[HSE06 ΔSCF on r²SCAN geometries] a-InGaZnO4 (low density, 4.75 g/cc), metal atom (of those within 4 Å) whose 1s level changes most at interstitial H (charge +1) (remark: not checked against measurements; a learned potential made the glass; some sites include a lasting rearrangement of the glass): Ga 2p ΔBE spread (1σ over the 10 selected sites that are Ga) = 0.42 eV, In 3d ΔBE spread (1σ over the 11 selected sites that are In) = 0.24 eV